Computed values

orthorhombic TiWMoAl₉ in Fmm2, neutral aluminum vacancy (next to 8 Al, 2 Mo and 2 Ti), 36-atom cell, μ_i = μ_i(pure element)
functional: optB88-vdW
remark: doubtful: it includes the strain energy of another functional's geometry
formation energy: 1.06 eV

tetragonal ordered Sn₀.₅Ge₀.₅Se₂ in P4̄2c
functional: GGA-PBEsol
volume: 28.2 Å³ per atom

trigonal Hf₃FeCo₂ in P3̄m1, neutral cobalt vacancy (site 3 of 3), 36-atom cell, μ_i = μ_i(pure element)
functional: PET-OMat-S (machine-learned potential)
formation energy: 1.31 eV

Fe6BGe2 in P-62m, neutral Fe-on-Ge antisite, 27-atom cell
functional: HSE06
density of states within about 0.4 eV of the Fermi level: 0.298 states/eV per atom
spin polarisation near the Fermi level: -50.94 %
net spin moment of the cell: 48.29 μB
largest spin moment on one atom: 3.025 μB

trigonal AuAgIn in P3m1, lead-for-indium substitution (site 4 of 4), 1/16 substitution
functional: LDA
remark: doubtful: it includes the strain energy of another functional's geometry
substitution energy: 0.85 eV

monoclinic BiSb₃S₂Se₂Te₂ in Cm
functional: r2SCAN+D3(BJ)
formation energy: -0.29 eV per atom

tetragonal Co₃PdNi₂ in P4/mmm, (1 1 0) facet, film thickness 3.5 Å
functional: HSE06
spin polarisation near the Fermi level: 26.74 %

tetragonal ordered Ta₀.₅Nb₀.₅W₀.₅Mo₀.₅ in P4mm, (1 1 0) facet, film thickness 11.3 Å
functional: LDA
remark: doubtful: it includes the strain energy of another functional's geometry
surface energy: 3.10 J/m²

monoclinic Ca₄AuAgN₂ in Pm, neutral calcium vacancy (site 1 of 4), 32-atom cell, μ_i = μ_i(pure element)
functional: r²SCAN
remark: doubtful
formation energy: 4.23 eV

In8P3As5 in P3m1, neutral As vacancy (site 2 of 5), 48-atom cell
functional: HSE06
calculated widest gap near the Fermi level: 0.235 eV
calculated gap between filled and empty levels: 0.000 eV
largest spin moment on one atom: 0.090 μB

tetragonal MnFe₄Pt₄Ni in P4mm, gold-for-platinum substitution (site 3 of 4), with 12.5% gold
functional: GGA-PBEsol
remark: not the ground state
density of states within about 0.4 eV of the Fermi level: 0.824 states/eV per atom
spin polarisation near the Fermi level: -33.99 %
net spin moment of the cell: 33.48 μB
largest spin moment on one atom: 3.376 μB

tetragonal AgGa₂AsSe₂ in I4̄m2, zinc-for-gallium substitution, 1/10 substitution
functional: r2SCAN+D3(BJ)
substitution energy: 0.49 eV

monoclinic TiHf₂NbC₄ in P2/m
functional: r2SCAN+SOC
density of states within about 0.4 eV of the Fermi level: 0.229 states/eV per atom

monoclinic Li₂CaI₄ in C2/m, (1 1 0) facet, film thickness 13.0 Å
functional: HSE06
calculated band gap: 4.95 eV

orthorhombic ordered Mg₁.₅Zn₄.₅Al in Immm, (0 1 0) facet, film thickness 9.5 Å
functional: GGA-PBEsol
remark: doubtful
density of states within about 0.2 eV of the Fermi level: 0.333 states/eV per atom

tetragonal VPd₄Ni₃Ge₄ in P4̄m2, lithium-for-nickel substitution (site 3 of 3), 1/12 substitution
functional: GGA-PBEsol
substitution energy: 0.37 eV